Computed values

With r2SCAN meta-GGA, we obtain for recoil-free γ-ray resonance absorption by ruthenium-99 in Ti5NiRu4 (space group P4/mmm) a mean IS (vs. metallic Ru) of 0.04 mm/s.
With r2SCAN meta-GGA, we obtain for LuScNi4 (space group F-43m) a cell volume per atom of 14 Å^3/atom.
With r²SCAN shifted to the HSE06 gap, we obtain for LiInSeS (space group I2_12_12_1) a refractive index at 589 nm for light polarized along a of 2.39, a n_b(589 nm) of 2.37 and a refractive index at 589 nm for light polarized along c of 2.38.
Calculations on TiCr5 (space group Cmmm) with r2SCAN meta-GGA yield a titanium site moment of -0.44 μB.
With r2SCAN meta-GGA, we obtain for FeIr5 (space group Amm2) a net magnetic moment μ of 0.5 μB per atom.
With r²SCAN+rVV10, we obtain for Tl3TmY2S6 (space group C2/m) an enthalpy of formation of -1.7 eV atom⁻¹.
With r2SCAN meta-GGA, we obtain for CaAu2Si2 (space group I4/mmm) an enthalpy of formation of -0.5 eV atom⁻¹.
Calculations on NaV(NH3)O3 (space group P63) with r2SCAN meta-GGA yield a H 1s PDOS per atom integrated over occupied states of 0.4 and a VBM-referenced center of mass of the occupied H 1s partial DOS of -6.29 eV.
With r²SCAN+U, we obtain for fluorite-type manganous fluoride a largest sphere-integrated spin magnetic moment of 4.40 μB. Measurements on MnF2 (rutile, P42/mnm) find an ordered moment of 5 μB (for Mn).
Calculations on CoVS3 (space group P2_1/m) with r²SCAN+rVV10 yield a net magnetic moment μ of 0.0 μB per atom.
Calculations on Mg2CoGa3 (space group Cmcm) with r2SCAN meta-GGA yield a ⟨q_Bader⟩(Mg) of 1.58 e, a ⟨q_Bader⟩(Co) of -0.74 e and a ⟨q_Bader⟩(Ga) of -0.81 e.
With r²SCAN+rVV10, we obtain for C17H15BrO3S (space group P-1) a V_zz at the S nucleus of 1.57 ×10²¹ V/m², an asymmetry parameter of the electric field gradient at S of 0.37, an absolute value of the nuclear quadrupole coupling constant of sulfur of 2.64 MHz, a highest S NQR frequency of 1.35 MHz, a V_zz at the Br nucleus of 72.7 ×10²¹ V/m² and an asymmetry parameter of the electric field gradient at Br of 0.06.
With HSE06 hybrid DFT, we obtain for CsInBrCl (space group R3m) a computed bandgap of 3.5 eV.
With HSE06 hybrid DFT, we obtain for ordered NiGe0.75Si0.25 (space group P2_1/m) a computed bandgap of 0.0 eV.
With r2SCAN meta-GGA, we obtain for ScCuZn (space group Amm2) a Sc 3d contribution to N(E_F) in states per eV per Sc atom of 1.06, a Cu 3d contribution to N(E_F) in states per eV per Cu atom of 0.11 and a Zn 3d contribution to N(E_F) in states per eV per Zn atom of 0.014.
Calculations on C16H19ClFN (space group P-1) with r²SCAN+rVV10 yield a ⟨q_Bader⟩(C) of 0.05 e, a ⟨q_Bader⟩(H) of 0.09 e, a ⟨q_Bader⟩(N) of -1.06 e, a ⟨q_Bader⟩(Cl) of -0.77 e and a ⟨q_Bader⟩(F) of -0.68 e.